Computed values

Task: estimate the GGA-PBE result for Zn2MgO3 (space group Cm, no. 8).
Answer: density 4.561 g/cm³, mean distance to the nearest neighbour 1.995 Å, lattice constant a 17.08 Å, lattice constant b 3.298 Å, lattice constant c 5.249 Å and β of the conventional cell 90.00 °

When Nb2O5 (phase not stated) is measured, the density is 4.5 g/cm³.
Q: What does r²SCAN give for Nb2O5 (space group Pmmn)?
A: The density is 4.500 g/cm³, the mean distance to the nearest neighbour is 1.857 Å, the lattice constant a is 3.822 Å, the lattice constant b is 12.93 Å, the lattice constant c is 3.971 Å and the mean distance from the Nb site to its 5 nearest neighbours is 1.971 Å.

Q: What does GGA-PBE give for AlLuBi2O6 (space group R3, no. 146)?
A: The density is 7.317 g/cm³, the mean distance to the nearest neighbour is 2.016 Å, the lattice constant a is 5.409 Å, the lattice constant c is 19.24 Å and the mean distance from the Bi site to its 6 nearest neighbours is 2.874 Å.

Task: estimate the r²SCAN result for MoTi3Si4 (space group Pmmm, no. 47).
Answer: density 5.070 g/cm³, mean distance to the nearest neighbour 2.572 Å, lattice constant a 3.523 Å, lattice constant b 4.353 Å, lattice constant c 7.515 Å and mean distance from the Mo site to its 12 nearest neighbours 2.751 Å

Task: estimate the GGA-PBEsol result for ordered MoSi1.5Ge0.5 (space group Amm2, no. 38).
Answer: density 7.050 g/cm³, mean distance to the nearest neighbour 2.601 Å, lattice constant a 4.554 Å, lattice constant b 4.557 Å, lattice constant c 7.917 Å and mean distance from the Mo site to its 10 nearest neighbours 2.630 Å

Task: estimate the GGA-PBEsol result for ordered RuGe0.5Si0.5 (space group Pmn2_1, no. 31).
Answer: density 9.058 g/cm³, mean distance to the nearest neighbour 2.455 Å, lattice constant a 2.974 Å, lattice constant b 5.862 Å, lattice constant c 6.370 Å and mean distance from the Ru site to its 10 nearest neighbours 2.658 Å

Q: What does r²SCAN give for V2ThH2 (space group P6/mmm, no. 191)?
A: The density is 8.774 g/cm³, the mean distance to the nearest neighbour is 2.059 Å, the lattice constant a is 4.342 Å, the lattice constant c is 3.893 Å and the mean distance from the V site to its 2 nearest neighbours is 1.947 Å.

Task: estimate the rev-vdW-DF2 result for WMoSb2I2 (space group P-6m2).
Answer: density 8.979 g/cm³, mean distance to the nearest neighbour 2.799 Å, lattice constant a 3.393 Å, lattice constant c 14.41 Å and mean distance from the Sb site to its 3 nearest neighbours 2.776 Å

Task: estimate the GGA-PBE result for PbSi5C6 (space group P3m1).
Answer: density 4.967 g/cm³, mean distance to the nearest neighbour 1.911 Å, lattice constant a 3.194 Å, lattice constant c 15.88 Å and mean distance from the Pb site to its 4 nearest neighbours 2.183 Å

Q: What does GGA-PBEsol give for Zn4Pb4S3Te5 (space group P3m1, no. 156)?
A: The density is 6.112 g/cm³, the mean distance to the nearest neighbour is 2.659 Å, the lattice constant a is 4.138 Å, the lattice constant c is 33.43 Å and the mean distance from the Pb site to its 4 nearest neighbours is 3.046 Å.

Measurements on unstrained Nb3Sb (β-W, Pm-3n) find a density of 8.83 g/cm³.
Task: estimate the GGA-PBEsol result for Cr3Si-type Nb3Sb (biaxially strained by -1.6% in the (001) plane).
Answer: density 9.465 g/cm³, mean distance to the nearest neighbour 2.663 Å, shortest distance from Nb to its first shell of neighbours 2.560 Å, longest distance from Nb to its first shell of neighbours 3.220 Å and strain normal to the (001) plane 1.166 %

Q: What does GGA-PBEsol give for SnPdAgAu (space group P3m1, no. 156)?
A: The density is 10.86 g/cm³, the mean distance to the nearest neighbour is 2.707 Å, the lattice constant a is 4.124 Å, the lattice constant c is 5.502 Å and the mean distance from the Ag site to its 8 nearest neighbours is 2.771 Å.

Task: estimate the GGA-PBEsol result for TiTa3Co8 (space group P-4m2).
Answer: density 12.08 g/cm³, mean distance to the nearest neighbour 2.472 Å, lattice constant a 4.691 Å, lattice constant c 6.635 Å and mean distance from the Ta site to its 16 nearest neighbours 2.783 Å

Q: What does GGA-PBEsol give for 2H-Si0.5Ge0.5?
A: The density is 3.943 g/cm³, the mean distance to the nearest neighbour is 2.393 Å, the lattice constant a is 3.900 Å, the lattice constant c is 6.441 Å and the shortest distance from Si to another atom is 2.393 Å.

Q: What does GGA-PBEsol give for AgGaV2O6 (space group P4/mmm)?
A: The density is 5.935 g/cm³, the mean distance to the nearest neighbour is 2.023 Å, the lattice constant a is 3.741 Å, the lattice constant c is 7.507 Å and the mean distance from the Ga site to its 12 nearest neighbours is 2.634 Å.

Q: What does GGA-PBEsol give for Al8P3As5 (space group R3m)?
A: The density is 3.228 g/cm³, the mean distance to the nearest neighbour is 2.410 Å, the lattice constant a is 3.961 Å, the lattice constant c is 77.62 Å and the mean distance from the Al site to its 4 nearest neighbours is 2.426 Å.

Q: What does GGA-PBEsol give for Hf2CaBaO6 (space group P4/mmm, no. 123)?
A: The density is 7.513 g/cm³, the mean distance to the nearest neighbour is 2.214 Å, the lattice constant a is 4.115 Å and the mean distance from the Hf site to its 6 nearest neighbours is 2.058 Å.

Q: What does LDA give for Ba2TiSbS6 (space group P-3m1)?
A: The density is 4.555 g/cm³, the mean distance to the nearest neighbour is 2.629 Å, the lattice constant a is 6.645 Å, the lattice constant c is 6.069 Å and the mean distance from the Sb site to its 6 nearest neighbours is 2.538 Å.

Q: What does GGA-PBE give for Zn3Cd3C2S2 (space group Cmm2, no. 35)?
A: The density is 5.736 g/cm³, the mean distance to the nearest neighbour is 2.263 Å, the lattice constant a is 7.357 Å, the lattice constant b is 8.142 Å, the lattice constant c is 6.008 Å and the mean distance from the S site to its 4 nearest neighbours is 2.607 Å.

Task: estimate the r2SCAN+rVV10 result for SnCdTe2 (space group P4mm, no. 99).
Answer: density 6.161 g/cm³, mean distance to the nearest neighbour 2.929 Å, lattice constant a 5.592 Å, lattice constant c 4.191 Å and mean distance from the Te site to its 4 nearest neighbours 2.997 Å

Task: estimate the GGA-PBE result for Ca2ScBiO6 (space group P4/mmm).
Answer: density 5.046 g/cm³, mean distance to the nearest neighbour 2.184 Å, lattice constant a 4.136 Å, lattice constant c 8.272 Å and mean distance from the Ca site to its 12 nearest neighbours 2.942 Å

Task: estimate the PBE+D3(BJ) result for NbTaLi2P2Cl2 (space group P-6m2, no. 187).
Answer: density 5.345 g/cm³, mean distance to the nearest neighbour 2.470 Å, lattice constant a 3.333 Å, lattice constant c 40.73 Å and mean distance from the P site to its 6 nearest neighbours 2.427 Å

Q: What does GGA-PBEsol give for Co2Mo (space group Fd-3m, no. 227) (biaxially strained by -1.2% in the (001) plane)?
A: The density is 10.27 g/cm³, the mean distance to the nearest neighbour is 2.419 Å, the shortest distance from Co to its first shell of neighbours is 2.286 Å, the longest distance from Co to its first shell of neighbours is 2.312 Å and the strain normal to the (001) plane is 1.072 %.

Task: estimate the GGA-PBE result for MnCdPI (space group P3m1).
Answer: density 5.688 g/cm³, mean distance to the nearest neighbour 2.679 Å, lattice constant a 3.907 Å, lattice constant c 7.183 Å and mean distance from the Cd site to its 4 nearest neighbours 2.857 Å